## monoclinic Ca3YTi4O12 (Pm), (001) slab, outermost layer 2 O, subsurface Y
r²SCAN results
workfunction: 2.99 eV